Computed values

DFT-r2SCAN run on amorphous InGaZnO4 of low density (5.53 g/cm³), In atom (bonded to 4 O; 3.29 Å from the defect) at an O vacancy (charge +2; the missing O was bonded to 3 In and 1 Zn; nearest metals In at 2.2 Å, In at 2.4 Å, In at 2.8 Å, In at 3.3 Å and Zn at 3.5 Å) (remark: not checked against measurements; a learned potential made the glass; includes a lasting rearrangement of the glass; without the cell's charged background, about 0.2 eV higher per unit of positive charge; with the core hole its sign may differ) finished: In 1s binding energy shift in the initial-state approximation, relative to the In mean in the pristine film = -0.08 eV, In 1s binding energy shift in the initial-state approximation, relative to the same atom without the defect = -0.05 eV